Task: estimate the r2SCAN+rVV10 result for monoclinic TaO₂F [Cc].
Answer: calculated density 6.95 g/cc, decomposition energy (negative if stable) 17 meV atom⁻¹ and cohesive energy of the solid 6.99 eV atom⁻¹

Q: What does optB86b-vdW give for tetragonal LuThO₃Br [P4/nmm]?
A: The calculated density is 8.67 g/cc and the decomposition energy (negative if stable) is 39 meV atom⁻¹.

Q: What does r2SCAN give for AlSe [Pnnm]?
A: The calculated density is 3.30 g/cc, the decomposition energy (negative if stable) is 76 meV atom⁻¹ and the cohesive energy of the solid is 3.82 eV atom⁻¹.

Task: estimate the r2SCAN result for cubic Cs₃AlF₆.
Answer: calculated density 4.51 g/cc and cohesive energy of the solid 4.50 eV atom⁻¹

Task: estimate the r2SCAN result for cubic SrCa₃Pd [Pm3̄m].
Answer: calculated density 2.74 g/cc and cohesive energy of the solid 2.74 eV atom⁻¹

Q: What does PBEsol give for rhombohedral Li₂Zr₂NbN₄ [R3̄m]?
A: The calculated density is 6.10 g/cc and the electronic density of states at the Fermi level N(E_F) is 0.25 per eV per atom.

Q: What does LAK give for tetragonal CaMg₂SbN [P4/mmm]?
A: The calculated density is 3.97 g/cc.

Q: What does PBE give for rhombohedral LiSbS₂ [R3̄m]?
A: The calculated density is 3.87 g/cc, the decomposition energy (negative if stable) is 22 meV atom⁻¹ and the cohesive energy of the solid is 3.26 eV atom⁻¹.

Q: What does PBEsol give for cubic Heusler LuPt₂In?
A: The calculated density is 15.48 g/cc and the electronic density of states at the Fermi level N(E_F) is 0.42 per eV per atom.

Q: What does r2SCAN give for tetragonal Ca₂PdH₅ [I4mm]?
A: The calculated density is 3.58 g/cc, the cohesive energy of the solid is 3.06 eV atom⁻¹ and the electronic density of states at the Fermi level N(E_F) is 0.089 per eV per atom.

Task: estimate the r2SCAN result for trigonal MgMn₂As₂ [P3̄m1].
Answer: calculated density 4.84 g/cc and cohesive energy of the solid 3.33 eV atom⁻¹

When Ti2N (P42/mnm) is measured, the density is 4.91 g/cm³ (X-ray density).
Task: estimate the r2SCAN result for anti-rutile Ti₂N.
Answer: calculated density 4.95 g/cc, decomposition energy (negative if stable) -52 meV atom⁻¹, cohesive energy of the solid 6.18 eV atom⁻¹ and electronic density of states at the Fermi level N(E_F) 0.45 per eV per atom

Q: What does r2SCAN give for tetragonal Na₂Ta₂O₅ [P4₂/mmc]?
A: The calculated density is 6.66 g/cc, the decomposition energy (negative if stable) is 158 meV atom⁻¹, the cohesive energy of the solid is 6.13 eV atom⁻¹ and the electronic density of states at the Fermi level N(E_F) is 0.25 per eV per atom.

Task: estimate the PBEsol result for ZrCoAl5 [P4/mmm].
Answer: calculated density 4.28 g/cc and electronic density of states at the Fermi level N(E_F) 0.32 per eV per atom

Q: What does r2SCAN+rVV10 give for orthorhombic Ta₃RhH [Ama2]?
A: The calculated density is 15.33 g/cc, the cohesive energy of the solid is 6.85 eV atom⁻¹ and the electronic density of states at the Fermi level N(E_F) is 0.875 per eV per atom.

Q: What does r2SCAN give for rhombohedral BaPb₂P₂ [R3̄m]?
A: The calculated density is 6.62 g/cc, the decomposition energy (negative if stable) is -40 meV atom⁻¹ and the cohesive energy of the solid is 3.53 eV atom⁻¹.